scheelite-type HfGeO4 by r²SCAN (on a learned potential's structures, which DFT didn't relax again where its forces were small, with any size correction from that potential's own relaxations) (remark: here with no correction for the supercell's size) => interstitial Cu migration barrier along the lowest-energy path 0.771 eV
Ba12Sr4PbTi15O48 in R3m by r²SCANh => ΔE_f -3.34 eV atom⁻¹
sulvanite-type Cu3VTe4(111) by r²SCAN (remark: may be polar) => surface energy γ 0.53 J/m2
Sr2La2MgTi3O12 in P1 by HSE => calculated energy gap 3.79 eV
orthorhombic Ca2Si in Pnma by r²SCAN => atomic volume 27.5 Å^3/atom
Na2Co(CO3)2 in R-3 by r²SCAN+rVV10 => maximum atomic magnetic moment μ_max 2.58 μB, magnetic polarization J 0.00 T, energetic preference for ferromagnetism over the lowest-lying alternative ordering -9 meV per magnetic atom
Li6V2O7 in P-1 by HSE => calculated minimum direct band gap 3.02 eV
Hg8Cd3RhTe8S4 in Cm by r²SCAN+rVV10 => atomic volume 29.9 Å^3/atom